First-principles data

beta-Si3N4 in P6_3/m, no. 176, defect pair of antisite Si on the N sublattice and Mg on the Si site, charge state +3, at the N site coordinated by 3 Si at 1.73–1.74 Å | DFT (r2SCAN) (remark: such values missed their lab check; the frozen core may make Si's shifts 10 to 20% too large) | initial-state Si 2p BE shift vs. pristine bulk (one atom, 2.1 Å from defect center) 1.52 eV | initial-state Si 2p BE shift vs. pristine bulk (one atom, 2.2 Å from defect center) 1.52 eV | initial-state Si 2p BE shift vs. pristine bulk (one atom, 2.6 Å from defect center) 2.15 eV | initial-state Si 2p BE shift vs. pristine bulk (one atom, 4.0 Å from defect center) 1.45 eV
CH2OH* dissociation into CH2* and OH* on Rh(100) | harmonic transition-state theory on RPBE//rev-vdW-DF2 | log10(kf/s⁻¹) at 200 °C 5.1 | log10(kf/s⁻¹) at 300 °C 6.4 | log10(kf/s⁻¹) at 400 °C 7.4 | base-10 logarithm of the per-site reverse rate constant in s⁻¹ at 300 °C and unit coverages 1.9
reactant complex of the gas-phase abstraction Mo((CH3)3CN)2Cl2 + OH → Mo(CH3C(CH2)(CH3)N)((CH3)3CN)Cl2 + H2O, S = 1/2 | PBE0-D3(BJ)//ωB97X-D3(BJ) (remark: not checked against measurements) | H − H(separated reactants) at 298 K -125.1 kJ mol⁻¹
a-SiO2 (4.1 OH/nm²), C atom (in C8H20HfN2; bonded to 2 H, N and C; one of 4 alike) of the adsorbed product of the step O-H* + O-Hf(NEt2)3* → (O)2Hf(NEt2)2* + HNEt2 (earlier: Hf(NEt2)4 binds at O-H and loses NEt2 as HNEt2), areal coverage of 0.69 per square nanometer | HSE06 ΔSCF on r2SCAN+rVV10 geometries (remark: not checked against measurements; one small patch, and a learned potential made the glass; the surface is metastable, as it has a lower form; the product may have lower forms) | core-level C 1s binding-energy shift (relative to C bonded to 2 H, N and C in gaseous Hf(NEt2)4, a mean over 8 such atoms) -0.08 eV
H/ML-MoS2 at 5.7 H per nm², 1.40 nm² slab cell | r2SCAN+rVV10 (remark: a rebuilt layer, which a real surface needn't reach; its electronic state is in doubt) | vacuum-level shift ΔE_vac from the unmodified surface, with the slab-interior potential as reference -0.38 eV
MgO in Fm-3m, Ga on Mg's site next to interstitial H, charge -2, C3v symmetry, local vibrational mode: the 2nd highest of 2, 2-fold degenerate | HSE06 at r2SCAN's lattice | harmonic vibrational frequency (78-site supercell, single k-point) 1619 cm-1
the reaction HCOOH* → CHOH* + O* on Ru(10-15) precovered with 5.9 C2H5 per nm², 1.35 nm² cell | optB88-vdW//rev-vdW-DF2 (remark: the same calculation in rev-vdW-DF2 missed its lab check on clean surfaces' barriers; the layer rearranges into a higher form than its reference, and a lower one may exist; the layer rearranges into a lower form than its reference; the layer has a lower arrangement that the search missed; the search may have missed a lower arrangement of the layer) | reverse barrier referenced to the products adsorbed separately 1.66 eV
β-Ga2O3 in C2/m, Al on Ga's site next to Mg on Ga's site, in its lowest form at each charge | hybrid DFT (HSE06) (remark: not checked against measurements) | trace of the relaxation volume tensor for q = -1, EF at the VBM -0.4 Å³ | relaxation volume for q = -1, EF at the CBM -7.8 Å³ | formation energy shift per percent of tensile biaxial (001) strain, q = -1, at EF = EV 1 meV/% | formation energy strain slope, uniaxial tension ∥ [100], q = -1, EF − E_VBM = 0 -2 meV/%
decomposition of surface-bound HCOOH to surface-bound HCOO and H on Mo(110) with 2.7 coadsorbed CH2CHCH2 per nm², slab cell with a surface area of 1.12 nm² | optB88-vdW//rev-vdW-DF2 (remark: not checked against measurements) | reaction energy with each species adsorbed separately -1.23 eV
2H-WS2 in P63/mmc, C on S's site, 2H polytype, at the measured lattice, charge -2, C3v symmetry, local vibrational mode: the highest of 3, 2-fold degenerate | RPBE | wave number within the harmonic approximation 632 cm-1
bare (10-10)-oriented GaN surface, ordered monolayer of the phosphonic acid C8H19O3P (R-PO(OH)2 → RPO3H* + H*, R = octyl, H* on a surface anion), areal density 4.06 nm⁻², 2-molecule supercell | rev-vdW-DF2 (remark: not checked against measurements; protons moved, so the layer isn't quite the equation's product) | energy change per molecule on reaction of the gas with the uncoated surface (negative if energy is released) -4.84 eV | grafting energy per unit area from the vapour onto the ungrafted surface (negative = favourable) -19.6 eV/nm²
In-Ga-Zn oxide (amorphous, 1:4:1 metal atomic ratio), O atom (bonded to 3 Ga; 3.75 Å from the defect) at an O vacancy holding two H (charge +2; as one H on metal and a hydroxyl; the missing O was bonded to 2 Ga and 1 Zn; nearest metals Ga at 1.9 Å, Ga at 2.2 Å, Zn at 2.6 Å, Ga at 3.0 Å and Ga at 3.6 Å) | DFT (r2SCAN) (remark: such values missed their lab check; a learned potential made the glass) | electric quadrupole coupling constant C_Q of the O-17 nucleus 6.34 MHz | electric-field-gradient (EFG) asymmetry η 0.06
hydroxylated monoclinic HfO2 (001) facet with 7.6 μ-OH groups per nm², Hf atom (in Cl2Hf; bonded to 2 Cl, and to 3 O of the surface) of the adsorbed product of the step O-H* + O-HfCl3* → (O)2HfCl2* + HCl (earlier: HfCl4 binds at O-H and loses Cl as HCl), areal coverage of 0.95 per square nanometer | HSE06 ΔSCF on r2SCAN+rVV10 geometries (remark: not checked against measurements; the product may have lower forms; less sure for a transition metal in a compound) | Hf 4f7/2 core-level shift with respect to Hf bound to 4 Cl atoms in gaseous HfCl4 -2.62 eV
H2 adsorbed on (110)-oriented, Al/Rh-terminated RhAl after prior adsorption of 9.9 F atoms per nm², slab cell with a surface area of 1.01 nm² | RPBE//rev-vdW-DF2 (remark: the layer has a lower arrangement that the search missed; the search may have missed a lower arrangement of the layer; may include a further rebuilding of the surface; a rough estimate, and no saddle) | energy for the molecule to squeeze through the adlayer, with the gas-phase molecule as zero 0.31 eV
non-crystalline InGaZnO4, O atom (neighbours Zn at 1.95 Å (which has 4 O), Ga at 1.95 Å (4 O), Zn at 1.97 Å (4 O), Ga at 2.03 Å (4 O); 2.38 Å from the defect) at an O vacancy holding one H (charge -1; as H on metal; the missing O was bonded to 2 Ga and 1 Zn; nearest metals Ga at 1.4 Å, Zn at 1.9 Å, Ga at 2.3 Å, Ga at 3.0 Å and Zn at 3.4 Å) | HSE06 on r2SCAN geometries (remark: such values missed their lab check; a learned potential made the glass; it may ionize in a larger cell; metals trap two of the electrons, and in HSE06 such forms are almost never as stable as charge +1) | electric quadrupole coupling constant C_Q of the O-17 nucleus 2.35 MHz | electric-field-gradient (EFG) asymmetry η 0.52
cleavage of the indium-nitrogen (In-N) bond of the InN model cluster InF2(H2O)-NHIn(OH)2(H2O) by H2O2 in water, the O-O bond of H2O2 remaining whole, 3 additional explicit H₂O, etchant at 1 mol L⁻¹, path starting with binding of the new group at the metal center | ωB97M-V/SMD//B3LYP-D4 (remark: this method missed its lab check; includes the metal's uptake of water; the metal may hold too few waters; forms with a further bridge, which can be much lower, were left out) | electronic energy ΔE of the prereaction complex referenced to the free reactants -130.9 kJ mol⁻¹ | relative electronic energy of TS1 (In–O bond forming, separated reactants = 0) -104.5 kJ mol⁻¹ | electronic energy change from separated reactants to the intermediate in which the metal has gained a ligand other than water and the bond is still intact -120.4 kJ mol⁻¹ | second-transition-state electronic energy ΔE measured from the isolated reactants (In–N bond scission accompanied by 2 H transfers) -52.8 kJ mol⁻¹ | electronic energy of the exit-channel complex relative to the separated-reactant asymptote -133.5 kJ mol⁻¹
(100) germanium substrate, originally bare with buckled dimers in a p(2×2) pattern, that has taken up 3.1 × 10¹⁴ HBr/cm², recoil ejection of Br from the surface, single recoil event of 3.901 eV, outermost Br knocked outward at 0° to the surface normal, 1 Br-Ge bond to the substrate, 1.28 nm² supercell at 0 K | r2SCAN molecular dynamics | surface-normal KE of Br (t = 18.39 fs) 3.15 eV | surface-normal KE of Br (t = 38.19 fs) 2.19 eV | surface-normal KE of Br (t = 62.39 fs) 1.38 eV | surface-normal KE of Br (t = 93.19 fs) 0.81 eV | surface-normal KE of Br (t = 132.79 fs) 0.52 eV
Ir(111), with a quarter layer of O in fcc hollows (2×2), band of the C-C stretch of CH3 bonded to C (mixed with the rock of CH3 bonded to C; bend of CH bonded to two C and Ru; one mode per cell) at the reacting site after the step Ru(EtCp)2 → C14H17Ru* + H* (Ru(EtCp)2 dissociates at a C-H bond of an ethyl's CH3), 1.0 nm² cell | DFT-PBEsol (remark: not checked against measurements; the product may have lower forms) | infrared band strength per cell for out-of-plane polarisation 0.0 km/mol
CH3CHCH on the mixed silicon/titanium-terminated Ti5Si3 (0001) surface | RPBE//rev-vdW-DF2 (remark: the same calculation in rev-vdW-DF2 missed its lab check; the program warned about an electronic state; some starts fell apart, so it may be short-lived) | formation energy ΔEf with respect to gaseous CH4 and H2 2.47 eV
w-AlN, defect pair of Y on the Al site and B on the Al site, most favourable atomic arrangement for each defect charge | DD-r2SCAN (remark: not checked against measurements) | donor level (+/0) above Ev 1.44 eV | rate of change with pressure of ET − EV for the (+1/0) level -16 meV/GPa | pressure derivative of the (+1/0) level depth below the conduction-band minimum 60 meV/GPa
the gas-phase dissociative ionization e⁻ + SbCl2(OSiMe3) → SbCl2⁺ + OSiMe3 + 2 e⁻ | ωB97M-V//ωB97X-D3(BJ) (remark: not checked against measurements) | Eth (thermochemical, 0 K) 12.17 eV
initially clean Si(100)-p(2×2) (asymmetric dimers) with 10.2 Br/nm² added, recoil ejection of Br from the surface, 1.18 nm² slab at 0 K, outermost Br launched along the outward normal, 1 bond to substrate Si | HSE06 on r2SCAN geometries (remark: the same calculation in r2SCAN missed its lab check on differences between elements' cohesive energies) | unrelaxed removal energy of neutral Br (all atoms fixed) 3.47 eV
CdTe (space group F-43m) doped with 9.0×10²⁰ cm⁻³ P occupying 6.25% of the Te sublattice, periodically arranged neutral impurities, cell dimensions from r2SCAN+rVV10 for the undoped crystal, no spin-orbit interaction | DFT (r2SCAN) (remark: not checked against measurements) | height of the valence-band maximum (VBM) above the Fermi energy 0.183 eV | energy difference between the conduction band edge and the Fermi level (Ec − EF) 1.341 eV
pristine Ni(111), ordered monolayer of the thiol C10H5F17S (R-SH → RS* + ½ H2, R = 1H,1H,2H,2H-perfluorodecyl) | r2SCAN+rVV10 on rev-vdW-DF2 geometries (remark: not checked against measurements; a small difference, which magnifies errors) | incremental reaction energy per added molecule (2.40 → 2.75 nm⁻², negative if exothermic) -1.9 eV | incremental reaction energy per added molecule (2.75 → 3.21 nm⁻², negative if exothermic) -4.0 eV
NaCl-type AlN with 8.33% Ga and 8.33% Y substitution on the cation sublattice, relaxed lattice parameters and positions (zero stress), one Al40Ga4Y4N48 SQS, no configurational averaging | HSE06 on r2SCAN+rVV10 geometries (remark: the same calculation in r2SCAN+rVV10 missed its lab check) | energy above the wurtzite phase 376.8 meV per formula unit
bare Cu(111), reaction AlCl3 → AlCl2* + Cl* (dissociative adsorption), 0.88 nm² cell | r2SCAN+rVV10 (remark: the saddle covers only part of the step) | QTAIM (Bader) charge of the reacting Al atom at the transition state 1.98 e | QTAIM (Bader) charge of the reacting Cl atom at the transition state -0.54 e
gas-phase abstraction Mo((CH3)3CN)2Cl2 + OH → Mo(CH3C(CH2)(CH3)N)((CH3)3CN)Cl2 + H2O | ωB97X-D3(BJ) | bond length r(C–H) (reactant 1, reacting bond) 1.10 angstrom | MBO of the reacting C–H bond in reactant 1 0.97 | Hirshfeld atomic charge on molybdenum in reactant 1 0.70 e | Hirshfeld partial charge on C at the reaction center of the first reactant -0.11 e
M-phase (P21/c) ZrO2 (001) film with 6 layers of metal ions and vacuum on both sides, dopants in the surface cation layer: 1 Ce for Zr in a bare 2×1 cell of 54 Å² | r2SCAN+rVV10 (remark: this method missed its lab check) | energy change on moving Ce from the film's middle to the site, negative if favorable -0.792 eV per Ce
zinc-blende InP, antisite P on the In sublattice, charge +1, spin 1/2, about C3v symmetry, nucleus: P with 1 P at 2.28 Å and 3 In at 2.62 to 2.66 Å, 3.98 Å from the atom with the most spin, mean of 3 alike | PBEsol on HSE06 geometries (remark: its structure isn't quite that of the measured centre) | net unpaired spin inside the atomic Voronoi polyhedron 0.074 electrons
gaseous Sn(OEt), name: ethoxotin | binary-encounter-Bethe (BEB) theory on Hartree-Fock orbitals with an ωB97M-V threshold (remark: this method missed its lab check) | maximum total electron ionization cross section σ_max 11.3 Å²
amorphous In-Zn oxide (In:Zn = 5:1), O atom (bonded to 4 In; 3.28 Å from the defect) at interstitial H (charge -1; as H on metal; nearest metals In at 1.7 Å, In at 2.5 Å, In at 3.1 Å, In at 3.3 Å and In at 3.4 Å) | DFT (r2SCAN) (remark: such values missed their lab check; a learned potential made the glass; usually not the lowest form at this charge; includes a lasting rearrangement of the glass) | electric quadrupole coupling constant C_Q of the O-17 nucleus 1.66 MHz | electric-field-gradient (EFG) asymmetry η 0.46
the reaction AlH2(N(CH3)2)* → AlH(N(CH3)2)* + H* on Al/Ru-terminated RuAl(110) | harmonic transition-state theory on optB88-vdW//rev-vdW-DF2 (remark: the same calculation in rev-vdW-DF2 missed its lab check on barriers) | log10(kf/s⁻¹) at 200 °C 12.3 | log10(kf/s⁻¹) at 300 °C 12.4 | log10(kf/s⁻¹) at 400 °C 12.6 | log10 of the reactive sticking coefficient at 300 °C 0.0